Calculated properties

- trigonal MgBiTeO6 (P-31c): r2SCAN + spin-orbit coupling (remark: The undoped crystal's own electrons and holes change the coefficient by 10 μV/K or more up to 10²¹ per cm³ at 300 K, up to 10²¹ at 600 K and up to 10²¹ at 900 K, and the second set's often at heavier doping and lower temperature too. Those values hang on the overlap, and on giving electrons and holes the same relaxation time. r2SCAN can close a real gap. HSE06 gives these bands no gap) intrinsic σ/τ at 300 K 98 ×10¹⁸ per Ω m s, intrinsic σ/τ at 600 K 110 ×10¹⁸ per Ω m s, intrinsic σ/τ at 900 K 120 ×10¹⁸ per Ω m s